DFT results

* monoclinic zirconium triselenide (001) grown on tetragonal bismuth oxyselenide (103): r2SCAN+rVV10 with HSE06 band edges valence offset (film less substrate) -0.489 eV, conduction offset (film less substrate) -0.491 eV
* rhombohedral aluminum carbide (0001) grown on hexagonal CaIn$_{2}$P$_{2}$(0001): r2SCAN+rVV10 with HSE06 band edges valence offset (film less substrate) -1.78 eV, conduction offset (film less substrate) -0.783 eV
* P63/mmc InGaO3(11-20) on Pnnm FeAs2(101), fit 2: r2SCAN+rVV10 with HSE06 band edges valence offset (film less substrate) -2.84 eV, conduction offset (film less substrate) -0.867 eV
* P-43n Ag3PO4(100) on Fm-3m PbSe(100), fit 2: r2SCAN+rVV10 with HSE06 band edges valence offset (film less substrate) -1.10 eV, conduction offset (film less substrate) 0.357 eV
* trigonal Cs$_{2}$PtC$_{2}$(10$\bar{1}$0) grown on tetragonal copper gallium sulfide (101): r2SCAN+rVV10 with HSE06 band edges valence offset (film less substrate) 1.81 eV, conduction offset (film less substrate) 1.14 eV
* cubic lithium selenide (110) grown on monoclinic gallium oxide (100): r2SCAN+rVV10 with HSE06 band edges valence offset (film less substrate) 2.49 eV, conduction offset (film less substrate) 2.00 eV
* P63mc AlN(10-10) on Imm2 SrSi6N8(100): r2SCAN+rVV10 with HSE06 band edges valence offset (film less substrate) -1.25 eV, conduction offset (film less substrate) -0.0431 eV
* scheelite-type hafnium germanate (001) grown on rhombohedral Sb$_{2}$TeSe$_{2}$(0001): r2SCAN+rVV10 with HSE06 band edges valence offset (film less substrate) -3.71 eV, conduction offset (film less substrate) 2.03 eV
* hexagonal lanthanum fluoride selenide (10$\bar{1}$2) grown on tetragonal barium titanate (110), coincidence cell 2: r2SCAN+rVV10 with HSE06 band edges valence offset (film less substrate) 1.93 eV, conduction offset (film less substrate) 1.09 eV
* cubic gallium phosphide (110) grown on rhombohedral RbSmO$_{2}$(10$\bar{1}$4): r2SCAN+rVV10 with HSE06 band edges (remark: 4f levels left out) valence offset (film less substrate) 1.09 eV, conduction offset (film less substrate) -1.58 eV
* tetragonal potassium tetrachloropalladate(II) (001) grown on cubic rubidium hydride (100): r2SCAN+rVV10 with HSE06 band edges valence offset (film less substrate) -2.05 eV, conduction offset (film less substrate) -2.90 eV
* tetragonal thorium oxysulfide (001) grown on cubic strontium titanate (100): r2SCAN+rVV10 with HSE06 band edges valence offset (film less substrate) -0.352 eV, conduction offset (film less substrate) -1.84 eV
* Cmce BaB2Se6(001) on Fd-3m Si(111), fit 4: r2SCAN+rVV10 with HSE06 band edges valence offset (film less substrate) -0.495 eV, conduction offset (film less substrate) 0.980 eV
* rhombohedral boron(11$\bar{2}$0) grown on cubic germanium(110): r2SCAN+rVV10 with HSE06 band edges valence offset (film less substrate) -0.0480 eV, conduction offset (film less substrate) 1.33 eV
* P-4m2 InGaAs2(100) [zincblende (110)] on Fd-3m MgRh2O4(110): r2SCAN+rVV10 with HSE06 band edges valence offset (film less substrate) 1.36 eV, conduction offset (film less substrate) -1.20 eV
* rhombohedral thorium(IV) nitride (0001) grown on tetragonal tin dioxide (100): r2SCAN+rVV10 with HSE06 band edges valence offset (film less substrate) 2.73 eV, conduction offset (film less substrate) 2.11 eV
* rhombohedral RbErS$_{2}$(0001) grown on trigonal magnesium iodide (0001): r2SCAN+rVV10 with HSE06 band edges (remark: 4f levels left out) valence offset (film less substrate) 3.76 eV, conduction offset (film less substrate) 2.79 eV
* rock-salt magnesium oxide (100) grown on tetragonal tin(IV) fluoride (001): r2SCAN+rVV10 with HSE06 band edges valence offset (film less substrate) 4.58 eV, conduction offset (film less substrate) 5.73 eV
* F-43m TaRuSb(110) on C2/m BiSe2(100): r2SCAN+rVV10 with HSE06 band edges valence offset (film less substrate) 0.281 eV, conduction offset (film less substrate) 0.583 eV
* zircon-type hafnium silicate (101) grown on tetragonal Ga$_{2}$AsP(112) [zincblende (110)]: r2SCAN+rVV10 with HSE06 band edges valence offset (film less substrate) -2.42 eV, conduction offset (film less substrate) 3.11 eV
* Pm-3m BaZrO3(110) on Fm-3m PbF2(110): r2SCAN+rVV10 with HSE06 band edges valence offset (film less substrate) 0.515 eV, conduction offset (film less substrate) -0.234 eV
* orthorhombic lanthanum yttrium oxide (100) grown on cubic gallium arsenide (100): r2SCAN+rVV10 with HSE06 band edges valence offset (film less substrate) -3.23 eV, conduction offset (film less substrate) 1.82 eV
* tetragonal barium tritelluride (101) grown on rhombohedral alumina(0001): r2SCAN+rVV10 with HSE06 band edges valence offset (film less substrate) 2.16 eV, conduction offset (film less substrate) -4.65 eV
* PrCuS2(001) [P21/c]/LaSeF(0001) [P63/mmc]: r2SCAN+rVV10 with HSE06 band edges (remark: 4f levels left out) valence offset (film less substrate) 1.25 eV, conduction offset (film less substrate) 0.860 eV
* chalcopyrite CuBS$_{2}$(101) grown on tetragonal copper indium diselenide (101), coincidence cell 2: r2SCAN+rVV10 with HSE06 band edges valence offset (film less substrate) -0.0956 eV, conduction offset (film less substrate) 1.90 eV
* R3m GeTe(11-20) on I4/mmm Cs2HgO2(001): r2SCAN+rVV10 with HSE06 band edges valence offset (film less substrate) 1.79 eV, conduction offset (film less substrate) -0.908 eV
* cubic SnF$_{3}$(100) grown on half-Heusler DyNiSb(100): r2SCAN+rVV10 with HSE06 band edges (remark: 4f levels left out) valence offset (film less substrate) -3.27 eV, conduction offset (film less substrate) 0.270 eV
* monoclinic vanadium pentoxide (001) grown on trigonal CaO$_{2}$H$_{2}$(0001): r2SCAN+rVV10 with HSE06 band edges valence offset (film less substrate) -1.61 eV, conduction offset (film less substrate) -4.92 eV
* F-43m AlAs(110) on Pmc21 AlGaN2(100) [wurtzite (11-20)]: r2SCAN+rVV10 with HSE06 band edges valence offset (film less substrate) 1.54 eV, conduction offset (film less substrate) -0.868 eV
* P31c Ge3N4(10-10) on I41/a CaZnF4(101): r2SCAN+rVV10 with HSE06 band edges valence offset (film less substrate) 3.76 eV, conduction offset (film less substrate) -0.241 eV
* monoclinic hafnium triselenide (001) grown on fluorite calcium fluoride (110), coincidence cell 2: r2SCAN+rVV10 with HSE06 band edges valence offset (film less substrate) 3.11 eV, conduction offset (film less substrate) -5.56 eV
* monoclinic aluminum niobate (20$\bar{1}$) grown on titanium dioxide (100) (P4$_{2}$/mnm): r2SCAN+rVV10 with HSE06 band edges valence offset (film less substrate) 0.893 eV, conduction offset (film less substrate) 2.63 eV